| Crystal | Symmetry | Functional | Calculated band gap Eg [eV] |
|---|---|---|---|
| Ag4Hg4V3O12(PO4) | C2 | DFT-r2SCAN | 1.70 |
| tetragonal BaAc2S4 | No. 122 | r²SCAN+rVV10 | 2.81 |
| tetragonal Mg2NiO4 | No. 91 | DFT-HSE06 | 3.17 |
| tetragonal LiMnSe2 | No. 122 | DFT-r2SCAN | 0.00 |